First-principles data

Formula & Case & Functional & Remark & Result \\
\hline
C$_2$H$_2$* → 2 CH* on mixed Al/Co-terminated CoAl(110) with 4.4 CO/nm² preadsorbed & slab area 0.91 × 10⁻¹⁴ cm² per cell & harmonic transition-state theory on r²SCAN+rVV10//rev-vdW-DF2 & the same calculation in rev-vdW-DF2 missed its lab check on clean surfaces' barriers; the slab's lower magnetic state isn't used & log10 of the site-normalized backward rate constant in s⁻¹ at unit coverages, 300 °C 2.3 \\
reaction Ni(EtCp)* → Ni(cyclo[C(CHCH3)CHCHCHCH])* + H* on Ni/Si-terminated NiSi(010) (axes b < a < c) & - & harmonic transition-state theory on r²SCAN+rVV10//rev-vdW-DF2 & the same calculation in rev-vdW-DF2 missed its lab check on barriers; a bond is so stretched that an adsorbate may be little more than its pieces; the barrier may be too low, as DFT didn't follow the whole path & log10 of the site-normalized backward rate constant in s⁻¹ at unit coverages, 300 °C 2.1 \\
Si$_3$H$_8$* → SiH$_3$SiH$_2$SiH$_2$* + H* on Cl-precovered, Si-terminated Mo$_3$Si(110) (8.9 Cl/nm²) & slab area 1.35 × 10⁻¹⁴ cm² per cell & harmonic transition-state theory on RPBE//rev-vdW-DF2 & the surface itself rearranges; the layer rearranges into a higher form than its reference, and a lower one may exist; an adsorbed state may be short-lived; the barrier may be too high, as the path starts above the reactants' lowest state; the saddle has no imaginary mode on a rigid slab; the barrier may be too low, as DFT didn't follow the whole path & log10 of the site-normalized backward rate constant in s⁻¹ at unit coverages, 300 °C 0.9 \\
surface reaction AlH(CH$_3$)$_2$I* + Cu* → Al(CH$_3$)$_2$I* + CuH* on θ-CuAl$_2$(101) with a mixed Al/Cu surface termination & - & harmonic transition-state theory on RPBE//rev-vdW-DF2 & an adsorbate has partly split; further bonds break past the saddle & log10 of the site-normalized backward rate constant in s⁻¹ at unit coverages, 300 °C 11.2 \\
the reaction CN* → C* + N* on Ru/Si-terminated CsCl-type RuSi(110) precovered with 14.4 Si per nm² & 0.97 nm² cell & harmonic transition-state theory on rev-vdW-DF2 & this method missed its lab check on clean surfaces' barriers; the surface itself rearranges; only an estimate, as no saddle converged & log10 of the site-normalized backward rate constant in s⁻¹ at unit coverages, 300 °C -10.8 \\
SiH$_2$Cl$_2$* → SiH$_2$Cl* + Cl* on the Si-terminated NbSi$_2$(10$\bar{1}$2) surface with 3.9 N(CH$_3$)$_2$/nm² preadsorbed & slab area 1.53 × 10⁻¹⁴ cm² per cell & harmonic transition-state theory on optB88-vdW//rev-vdW-DF2 & the same calculation in rev-vdW-DF2 missed its lab check on clean surfaces' barriers; the surface itself rearranges; the barrier may be far too high, as the path may not begin at the reactant's lowest pose; the layer rearranges into a higher form than its reference, and a lower one may exist; getting through the layer probably has a higher barrier; the saddle is mainly another motion than the bond's breaking; further bonds break past the saddle & log10 of the site-normalized backward rate constant in s⁻¹ at unit coverages, 300 °C 2.6 \\
the reaction Mo(C6H6)* → Mo* + C6H6* on Mo(321) & - & harmonic transition-state theory on RPBE//rev-vdW-DF2 & - & log10 of the site-normalized backward rate constant in s⁻¹ at unit coverages, 300 °C 10.1 \\
conversion of adsorbed CpIr(cod) plus adsorbed O into adsorbed CpIr(cyclo[CCH$_2$CH$_2$CHCHCH$_2$CH$_2$CH]) plus adsorbed OH on iridium (211) & cod: 1,5-cyclooctadiene & harmonic transition-state theory on RPBE//rev-vdW-DF2 & the barrier may be far too high, as the path may not begin at the reactant's lowest pose & log10 of the site-normalized backward rate constant in s⁻¹ at unit coverages, 300 °C -13.4 \\
formation of adsorbed molybdenum and bromine atoms from adsorbed MoBr on silicon-terminated hexagonal MoSi$_2$(10$\bar{1}$1) & - & harmonic transition-state theory on RPBE//rev-vdW-DF2 & the surface itself rearranges; no saddle, and the path may rise further & log10 of the site-normalized backward rate constant in s⁻¹ at unit coverages, 300 °C 13.1 \\
SiH$_3$CH$_3$* ⟶ SiH$_2$CH$_3$* + H* on a 17.7 nm⁻² Pt-precovered, Si-terminated PtSi(011) surface (b < a < c) & slab area 1.58 × 10⁻¹⁴ cm² per cell & harmonic transition-state theory on rev-vdW-DF2 & this method missed its lab check on clean surfaces' barriers; an adsorbed state may be short-lived; no saddle was found on the path & log10 of the site-normalized backward rate constant in s⁻¹ at unit coverages, 300 °C 3.9 \\
the reaction CoCl2* → CoCl* + Cl* on Si-terminated CoSi2(111) precovered with 9.0 Cl per nm² & 1.12 nm² cell & harmonic transition-state theory on rev-vdW-DF2 & this method missed its lab check on clean surfaces' barriers; the surface itself rearranges; the layer rearranges into a higher form than its reference, and a lower one may exist; the saddle has no imaginary mode on a rigid slab; may include a further rebuilding of the surface; the saddle is mainly another motion than the bond's breaking & log10 of the site-normalized backward rate constant in s⁻¹ at unit coverages, 300 °C 6.9 \\
the reaction SiH2Cl2* → SiHCl2* + H* on Ni-terminated δ-Ni2Si(100) (axes b < a < c) precovered with 22.9 Ni per nm² & 1.05 nm² cell & harmonic transition-state theory on rev-vdW-DF2 & this method missed its lab check on clean surfaces' barriers; the saddle is mainly another motion than the bond's breaking & log10 of the site-normalized backward rate constant in s⁻¹ at unit coverages, 300 °C -5.4; log10 of the reaction probability per gas-surface collision at 300 °C 0.0 \\
Al(CH$_3$)$_3$* → Al(CH$_3$)$_2$* + CH$_3$* on Ta-precovered, Al-terminated Al$_3$Ta(110) (17.9 Ta/nm²) & slab area 1.4 × 10⁻¹⁴ cm² per cell & harmonic transition-state theory on rev-vdW-DF2 & this method missed its lab check on clean surfaces' barriers; no saddle, as the path falls straight to the products & log10 of the site-normalized backward rate constant in s⁻¹ at unit coverages, 300 °C 3.6; log10 of the reaction probability per gas-surface collision at 300 °C 0.0 \\
*SiH$_4$ → *SiH$_3$ + *H on Ru(10$\bar{1}$5) predosed with oxygen to 8.9 atoms nm⁻² & slab area 1.35 × 10⁻¹⁴ cm² per cell & harmonic transition-state theory on r²SCAN+rVV10//rev-vdW-DF2 & the same calculation in rev-vdW-DF2 missed its lab check on clean surfaces' barriers; the layer rearranges into a higher form than its reference, and a lower one may exist; the search may have missed a lower arrangement of the layer; the saddle is mainly another motion than the bond's breaking & log10 of the site-normalized backward rate constant in s⁻¹ at unit coverages, 300 °C 2.0; common logarithm of the reaction probability per surface collision from the gas phase at 300 °C, layer blocking not included 0.0 \\
reaction Mo((CH3)3CN)2(N(CH3)2)2* → Mo((CH3)3CN)(N(CH3)2)2* + (CH3)3CN* on Si-terminated Mo5Si3(110) & - & harmonic transition-state theory on RPBE//rev-vdW-DF2 & - & log10 of the site-normalized backward rate constant in s⁻¹ at unit coverages, 300 °C -11.0; log10 of the reaction probability per gas-surface collision at 300 °C -34.2 \\
elementary step CH$_3$CH(CH$_3$)CH$_3$* + * → CH$_3$CH(CH$_2$)CH$_3$* + H* on NiAl(100) with Al termination & - & harmonic transition-state theory on RPBE//rev-vdW-DF2 & - & log10 of the site-normalized backward rate constant in s⁻¹ at unit coverages, 300 °C 0.0; log10 of the reaction probability per gas-surface collision at 300 °C -14.0 \\